First-principles data

transition-state theory on optB88-vdW//r²SCAN+rVV10 predicts that the reaction [C2H5S]* + Ru(EtCp)2 → EtCp* + [C2H5S]Ru(EtCp) (Ru(EtCp)2 = bis(ethylcyclopentadienyl)ruthenium) at a full inhibitor layer of ethanethiol (bound by EtSH → C2H5S* + ½ H2; 6.3 per nm²), less one molecule per cell, on Ru (0001), bare (1.57 nm² supercell, gas pressure 10 Pa) (remark: not checked against measurements; from a constrained structure, not a true saddle; with estimated vibrations) has a log10 of the rate constant from the adsorbed state in s⁻¹ at 250 °C of -34.2.
transition-state theory on HSE06-D3(BJ)//r²SCAN+rVV10 gives the reaction O-H* + Ir(acac)3 → O-Ir(acac)2* + Hacac (Ir(acac)3 = tris(acetylacetonato)iridium) at a full inhibitor layer of (dimethylamino)trimethylsilane (bound by SiMe3(NMe2) + H* → SiC3H9* + C2H7N; 2.8 per nm²), less one molecule per cell, on amorphous SiO2 with 4.1×10¹⁴ OH/cm² (1.45 nm² supercell, gas pressure 10 Pa) (remark: not checked against measurements; from a constrained structure, not a true saddle; one patch of a glass that a learned potential made; the slab has a lower form; the top may be a constrained point on the way into the layer; with estimated vibrations) a log10(net TOF / s⁻¹) at 150 °C, without competing reactions of -21.6, a log10(net TOF / s⁻¹) at 250 °C, without competing reactions of -18.4 and a log10(net TOF / s⁻¹) at 350 °C, without competing reactions of -16.1.
transition-state theory on RPBE with PBEsol's prefactor gives a single Rh adatom on Rh(111) with Ti in a quarter of its top layer (remark: not checked against measurements; the added element's arrangement is assumed) a hop frequency per pathway in the easiest direction at 25 °C of 9500 s⁻¹, a hop frequency per pathway in the easiest direction at 100 °C of 440000 s⁻¹, a hop frequency per pathway in the easiest direction at 250 °C of 3.5e+07 s⁻¹ and a hop frequency per pathway in the easiest direction at 400 °C of 3.9e+08 s⁻¹.
r²SCAN on r²SCAN+rVV10 geometries gives an N atom (bonded to 2 C and Si, and to Si of the surface) of intact adsorbed SiMe3(NMe2) on bare β-Si3N4(0001) (coverage 0.67 per nm²) (remark: the surface is metastable, as it has a lower form; at best metastable, as a reacted form is lower) a Q_Bader of N (ground state) of -1.61 e, a final-state partial charge on N from Bader analysis, including the charge of the core hole of -1.38 e and a core-hole-induced increase in the adsorbate's Bader electron count (overestimates CT) of 0.17.
ωB97X-D3(BJ) gives gaseous RhMe(CO)3⁺ (doublet, cation of: tricarbonyl(methyl)rhodium) a shortest Rh–C bond length (central atom to ligand) of 1.991 Å, a longest center-to-ligand Rh–C distance of 2.098 Å, a smallest angle between two Rh–C bonds at the same Rh atom of 84 degrees and a maximum C-Rh-C angle of 179 degrees.
HSE06 predicts that vacancy-mediated arsenic diffusion on the silicon sublattice in 4H-carborundum (path: the lowest for long-range travel within one plane, charge -2) (remark: not checked against measurements) has a migration energy of 3.00 eV.
HSE06-D3(BJ)//r²SCAN+rVV10 predicts that the reaction Cl* + SiH2Cl2 → H* + SiHCl3 on Si0.5Ge0.5(100)-(2×1), with one Cl on each dimer atom (1.22 nm² cell) (remark: r2SCAN+rVV10 missed its lab check on barriers; one random arrangement of the alloy) has an activation energy Ea referenced to the adsorbed state of 1.33 eV and a ΔETS (vs. separated reactants) of 1.02 eV.
r²SCAN + harmonic transition-state theory predicts that regular O atom near the a-Al2O3/a-InGaZnO4 interface (2.4 Å into the amorphous InGaZnO4 from interface 1, total charge +1, reaction: O-H → H on another O, sought towards the channel's middle) (remark: one path at one site in one model; may include a change elsewhere in the stack; an end point may not be fully relaxed; only H's modes are counted, with one too many at the saddle; no tunnelling; not checked against measurements) has a H/D KIE for the forward step at 125 °C of 1.1 and a H/D KIE for the forward step at 400 °C of 1.1.
r²SCAN+rVV10 on rescaled r²SCAN geometries gives B bound to the Ni vacancy in trinickel aluminide (Pm-3m) (B 5-fold coordinated to Ni, vacancy creation included, B from B2H6 precursor giving off H2, Ni removed to its elemental phase) (remark: not checked against measurements; run without spin, though r2SCAN would give the crystal moments) an E_sol (no ZPE) of 0.47 eV and an energy of solution corrected for zero-point vibrations using r2SCAN frequencies of 0.14 eV.
rev-vdW-DF2 predicts that CH3CHNCH3(ads) → CH3CNCH3(ads) + H(ads) on NiSi(111) with mixed Ni/Si termination (remark: this method missed its lab check) has a forward barrier Ea,fwd, referenced to the adsorbed reactant of 0.67 eV and an ETS − E(gas-phase reactant) of -1.56 eV.
r²SCAN+rVV10 gives a single Cu adatom on 1 ML pseudomorphic Cu/W(110) (remark: not checked against measurements; the added element's arrangement is assumed) an adatom migration barrier for hopping in the most favourable direction of 0.301 eV and an adatom–substrate atom exchange barrier of 0.031 eV.
HSE06 on r²SCAN geometries predicts that an O atom (bonded to 3 Ga and 1 Zn; 2.67 Å from the defect) at interstitial H (charge +1; as a hydroxyl; nearest metals Ga at 2.3 Å, Zn at 2.5 Å, Ga at 2.5 Å, Ga at 2.5 Å and Zn at 2.8 Å) in amorphous multicomponent oxide with In, Ga and Zn cations in a mole ratio of 1:4:1 (remark: such values missed their lab check; a learned potential made the glass) has a ¹⁷O quadrupolar coupling constant C_Q of 2.20 MHz.